{"formula": "C12H18Cl4N2", "sg": "P-1", "xc": "r²SCAN+rVV10", "a-axis hole effective mass [m_e]": 2.0, "effective hole mass at 5 degrees from the direction perpendicular to the a–c plane [m_e]": 47}
{"formula": "NaIrAsO6", "sg": "P-31c", "xc": "r2SCAN", "hole effective mass mh* in the (001) plane [m_e]": 3.7}